DFT results

| formula | symmetry | case | functional | result |
|---|---|---|---|---|
| W2GeSi3 | Cm | +1% uniaxial strain along [001] | DFT (r2SCAN) | DOS within ~0.2 eV of E$_F$ 0.086 states/eV per atom; elastic strain energy 1.603 meV atom⁻¹; σ$_{uniaxial}$ (tensile > 0) 3.739 GPa |
| NiCuAl$_3$ | P3m1, #156 | at p = 2.5 GPa | DFT (PBE) | DOS within ~0.2 eV of E$_F$ 0.196 states/eV per atom |